Crystal	Symmetry	Case	Functional	Remark	Result
Cu2HgSnSTe3	Cm, No. 8	at 1.5 GPa	r2SCAN meta-GGA	-	DOS within ~0.2 eV of EF 0.053 states/eV per atom
Ag2SnSTe2	P3m1, No. 156	-	r2SCAN+SOC	-	DOS within ~0.2 eV of EF 0.574 states/eV per atom
SnSiGe2	P3m1, No. 156	+3% (0001) biaxial strain	rSCAN	doubtful: the k-mesh, or the interpolation on it, may be too coarse	DOS within ~0.2 eV of EF 0.047 states/eV per atom
WHfVO6	P312	-	DFT (PBEsol)	not the ground state	DOS within ~0.2 eV of EF 0.231 states/eV per atom; spin polarisation of the electronic states near the Fermi level 42.91 %; largest on-site spin moment 1.706 μB
CsCdBi	P4/nmm, No. 129	applied [100]–[001] shear of +5.4%	HSE06 hybrid DFT	-	DOS within ~0.2 eV of EF 0.058 states/eV per atom; total energy per atom referenced to zero strain 2.005 meV/atom; σ_shear 0.309 GPa
MoAl5	P-62m, No. 189	-	DFT-LDA	-	DOS within ~0.2 eV of EF 0.582 states/eV per atom
ScZrN	P-6m2, No. 187	-	HISS+SOC	-	DOS within ~0.2 eV of EF 0.251 states/eV per atom
TaWMo4	Cmmm	-	OFR2	-	DOS within ~0.2 eV of EF 0.480 states/eV per atom
HfNi2P2	P-3m1	on the lattice of TaNi2P2	HSE06 hybrid DFT	-	DOS within ~0.2 eV of EF 0.376 states/eV per atom
In2B2P3Sb	R3m, No. 160	-	DFT (PBEsol)	-	DOS within ~0.2 eV of EF 0.037 states/eV per atom; shear modulus (VRH average) 43.07 GPa; Young's modulus (Voigt–Reuss–Hill average) 110.1 GPa; C11 131.9 GPa; C12 50.65 GPa; C13 45.48 GPa
Y2ZrAl6	P6/mmm, No. 191	lattice fixed to that of Sc2ZrAl6	revTPSS	-	DOS within ~0.2 eV of EF 0.306 states/eV per atom
HfZrS2Te2	Cm, No. 8	-	SCAN+rVV10	-	DOS within ~0.2 eV of EF 0.087 states/eV per atom